CrNbN (space group P4/nmm) by r²SCAN -> percent change in lattice parameter a per 1% change in volume 0.31, Δc/c (%) per 1% ΔV/V 0.38